First-principles data

compound  space group  system  method  result  experimental value
trigonal Ta₃Te₂  #164  -  r2SCAN+D4  density 11.47 g/cm^3; DOS at the Fermi level 0.537 per eV per atom  -
tetragonal Sn₄In₈Cd₃CoAs₁₆  #119  -  r2SCAN+rVV10  density 5.64 g/cm^3; formation energy with respect to competing phases 35 meV atom⁻¹; cohesion energy 3.15 eV per atom  -
Hf6ON2  P-31m  -  r²SCAN  density 13.46 g/cm^3; formation energy with respect to competing phases 44 meV atom⁻¹; cohesion energy 7.14 eV per atom; DOS at the Fermi level 0.65 per eV per atom  -
wurtzite-stannite SnHgAg₂Se₄  -  -  r2SCAN+rVV10  density 6.40 g/cm^3; formation energy with respect to competing phases 14 meV atom⁻¹; cohesion energy 2.93 eV per atom; DOS at the Fermi level 0.00 per eV per atom  density 6.523 g/cm³ (orthorhombic, calculated from X-ray cell)
tetragonal Sr₃O₅C  #140  -  r²SCAN  density 5.06 g/cm^3; cohesion energy 5.64 eV per atom  -
monoclinic Ni₂BaSb₂  #12  -  r2SCAN+rVV10  density 7.30 g/cm^3; formation energy with respect to competing phases -4 meV atom⁻¹; cohesion energy 4.14 eV per atom; DOS at the Fermi level 0.63 per eV per atom  -
monoclinic LiGe₃AsTe₅  #8  -  optB86b-vdW  density 5.90 g/cm^3; formation energy with respect to competing phases 15 meV atom⁻¹  -
cubic perovskite VBaO₃  -  -  r²SCAN  density 6.44 g/cm^3; formation energy with respect to competing phases 79 meV atom⁻¹; cohesion energy 6.00 eV per atom; DOS at the Fermi level 0.30 per eV per atom  -
Ni3Sn  P63/mmc  -  r²SCAN  density 9.77 g/cm^3; formation energy with respect to competing phases 8 meV atom⁻¹; cohesion energy 4.43 eV per atom; DOS at the Fermi level 0.51 per eV per atom  -
rhombohedral VY₃O₆  #148  -  r2SCAN+U  density 5.05 g/cm^3; formation energy with respect to competing phases 22 meV atom⁻¹  -
tetragonal Sc₉Sb₅O₅  #85  -  r2SCAN+rVV10  density 5.12 g/cm^3; formation energy with respect to competing phases 15 meV atom⁻¹; cohesion energy 5.80 eV per atom; DOS at the Fermi level 0.25 per eV per atom  -
hexagonal Bi₂RuSc₆  #189  -  r2SCAN+rVV10  density 6.35 g/cm^3; formation energy with respect to competing phases 5 meV atom⁻¹; cohesion energy 4.73 eV per atom; DOS at the Fermi level 0.71 per eV per atom  -
monoclinic Al₃Fe₂  #8  no spin  r²SCAN  density 5.28 g/cm^3; cohesion energy 4.17 eV per atom; DOS at the Fermi level 0.43 per eV per atom  -
hexagonal Ga₃Ta₂Zr₃  #193  -  r2SCAN+rVV10  density 9.43 g/cm^3; formation energy with respect to competing phases 3 meV atom⁻¹; cohesion energy 6.02 eV per atom; DOS at the Fermi level 0.37 per eV per atom  -
orthorhombic AlNi₉La₂  #65  -  r²SCAN  density 8.07 g/cm^3; formation energy with respect to competing phases 4 meV atom⁻¹; cohesion energy 4.77 eV per atom; DOS at the Fermi level 0.70 per eV per atom  -
tetragonal NiTi₂B₂  #127  -  r²SCAN  density 5.65 g/cm^3; formation energy with respect to competing phases 58 meV atom⁻¹; cohesion energy 6.05 eV per atom; DOS at the Fermi level 0.55 per eV per atom  -